DFT results

## diamond cubic silicon in Fd-3m, cubic, Cl(i)–C(Si) complex, q = -1, point group Cs, approximately C_3v
HSE06 at r²SCAN's lattice results
mean C–Si distance over 3 neighbors of the defect C atom in a 64-site cell with one k-point: 1.903 Å
length of the Cl–Si bond at the defect center in a supercell of 64 lattice sites with single-k-point sampling: 2.041 Å